Simulation summary

crystal	case	functional	remark	result
amorphous InGaZnO₄ with a low mass density of 5.24 g cm⁻³	In atom (neighbours O at 2.03, 2.09, 2.16, 2.20 and 2.29 Å; nearest metal Ga at 2.95 Å), pristine, quenched model 7	HSE06 ΔSCF on r2SCAN geometries	not checked against measurements; a learned potential made the glass	In 3d core-level shift (CLS) from the mean In binding energy in the pristine film 0.04 eV
α-cristobalite SiO₂(101) with 4.9 Q3 silanols (single Si-OH) per nm²	reaction Zr-O-H* + HfCl4 → Zr-O-HfCl3* + HCl (next cycle's ligand exchange; following O-H* + ZrCl4 → O-ZrCl3* + HCl and then O-ZrCl3* + H2O → O-ZrCl2(OH)* + HCl and then O-ZrCl2(OH)* + H2O → O-ZrCl(OH)2* + HCl and then O-ZrCl(OH)2* + H2O → O-Zr(OH)3* + HCl; the grafted Zr is bonded to one O and one OH of the surface), 1.63 nm² supercell	r2SCAN+rVV10	-	ΔE_ZPE of the intrinsic activation barrier (adsorbed state → TS) -0.10 eV; zero-point energy correction to the transition-state energy relative to the separated reactants -0.02 eV; change in zero-point energy on adsorption, before reaction 0.08 eV; ΔZPE of reaction (separated reactants → separated products) -0.04 eV